an antiparallel bilayer of CdI2-type PbCl2 sliding from AbC AcB to AbC BaC stacking, sites lettered from the bottom, anions in capitals by optB86b-vdW (remark: not checked against measurements; this method probably binds layers somewhat too strongly) -> interlayer binding energy per unit area 14.08 meV/Å^2, E$_{barrier}$ for interlayer sliding 27.08 meV per unit cell, lateral sliding barrier divided by the in-plane cell area 1.702 meV/Å^2